Calculated properties

| formula | case | theory | remark | IAO atomic charge of oxygen in the electronic ground state [e] |
|---|---|---|---|---|
| nitrided SiO2 film on the Si(110) substrate | O atom (bonded to 2 Si at 1.60 to 1.66 Å with an angle of 158°; 3.2 Å from the defect's centre; 0.7 Å into the amorphous SiO2 from the interface) at a Si dangling bond (backed by three Si, a centre of the Pb family) (charge -1; 0.4 Å into the Si from the interface) in a stack | DFT-HSE06 | one small model of the interface | -0.91 |